Computed values

When the (110) surface of Ti3IrCo2 in P4/mmm (8.3 Å film) is calculated with GGA-PBEsol, the work function is 4.28 eV. We ran rev-vdW-DF2 on the (100) surface plane of tetragonal TaIr2Cu intermetallic in I4/mmm (4.0 Å slab) and found that its work function is 5.37 eV. When the (110) surface plane of tetragonal Ti4Fe intermetallic in I4/m (15.0 Å slab) is calculated with r²SCAN, the work function is 3.82 eV. When the monoclinic tin germanide Sn3Ge4(100) surface in C2/m (hydrogen-terminated film, 14.1 Å thick) is calculated with LDA, the work function is 4.15 eV. We ran HSEsol on the tetragonal strontium palladium silicide SrPd2Si2(100) surface in I4/mmm (10.7 Å slab) and found that its work function is 3.80 eV. We ran r2SCAN+SOC on the (0001) surface plane of rhombohedral Ta3Mo4 intermetallic in R-3m (13.0 Å slab) and found that its work function is 3.92 eV. When the (10-10) surface plane of hexagonal Hf6PdGa2 intermetallic in P-62m (20.2 Å slab) is calculated with r2SCAN+SOC, the work function is 4.12 eV. We ran HSE06 on the tetragonal titanium niobium germanide Ti4NbGe3(101) surface in I4/mcm (6.8 Å slab) and found that its work function is 3.75 eV.